Calculated properties

r2SCAN meta-GGA predicts that H-site O (site 3 of 3) in tetragonal Li<sub>2</sub>BaSrH<sub>6</sub> (P4/mmm) (8.33% O) (remark: doubtful: the moment doesn't fit the electron count, so bands are partly filled on this k-mesh) has a total spin magnetic moment of the cell of 0.728 μ_B and a largest atomic spin magnetic moment of 0.166 μ_B.

PET-OMat-S (machine-learned potential) predicts that tetragonal Fe<sub>2</sub>CoPd (P4/mmm) has a lowest zone-center optical phonon frequency (negative if imaginary) of 111.2 cm^-1.

PBE+D3(BJ) gives a sheet of HfSeTe (P3m1) (4 layers) a density of states within about 0.2 eV of the Fermi energy of 0.214 states/eV per atom.

SCAN gives the (110) surface plane of orthorhombic ordered Ge<sub>0.25</sub>Si<sub>0.75</sub> (Pmma) (4.1 Å film, hydrogen-capped) an E<sub>vac</sub> − E<sub>VBM</sub> of 5.93 eV.

r2SCAN meta-GGA gives a neutral missing Te atom (4-fold site) in ZnTiTe4 (P2/m) (24-site supercell, all Δμ = 0 relative to the elemental phases) (remark: doubtful: it includes the strain energy of another functional's geometry) a formation energy of 1.00 eV.

HSE06@PBE gives a 2D sheet of trigonal ordered InSe<sub>0.5</sub>S<sub>0.5</sub> (P3m1) (1 layer) (remark: doubtful) a CBM depth below vacuum of 4.10 eV.

DFT (PBEsol) predicts that the (11-20) surface plane of trigonal Al<sub>2</sub>BAs<sub>3</sub> (P3m1) (3.8 Å film) has an average nearest-neighbor distance of 2.194 Å, a slab thickness between the outermost nuclei of 2.639 Å and a min. internuclear distance of 1.973 Å.

PBE+D3(BJ) predicts that trigonal NbWSe<sub>2</sub>Te<sub>2</sub> (P3m1) has an a-axis length of 3.434 Å and a unit-cell parameter c of 26.32 Å.